First-principles data

tetragonal Sr2CrTaO6 (P4/mbm, no. 127) by LAK (remark: not the ground state; doubtful: it includes the strain energy of another functional's geometry) => energy relative to the I4/m ordering 33.07 meV per atom
tetragonal ordered CaHf0.5Ti0.5O3 (P4/mcc, no. 124) by GGA-PBEsol => energy relative to the I4/m ordering 12.14 meV per atom
tetragonal Rb2AgHoF6 (P4/mcc, no. 124) by mBEEF (remark: doubtful: it includes the strain energy of another functional's geometry) => energy relative to the I4/m ordering 27.87 meV per atom
tetragonal K2LiScBr6 (P4/mbm, no. 127) by HSE (remark: doubtful: it includes the strain energy of another functional's geometry) => energy relative to the I4/m ordering 49.22 meV per atom
tetragonal K2NaLaF6 (P4/mbm, no. 127) by SCAN (remark: doubtful: it includes the strain energy of another functional's geometry) => energy relative to the I4/m ordering 35.77 meV per atom
tetragonal Sr2TiPtO6 (P4/mcc, no. 124) by optB88-vdW (remark: doubtful: it includes the strain energy of another functional's geometry) => energy relative to the I4/m ordering 34.05 meV per atom
Sr2ScNbO6 (P4/mbm) by GGA-PBEsol => energy relative to the I4/m ordering 56.42 meV per atom, reciprocal of the direction-averaged inverse hole effective mass 0.959 m_e
tetragonal ScPb2TaO6 (P4/mbm, no. 127) by GGA-PBEsol => energy relative to the I4/m ordering 14.59 meV per atom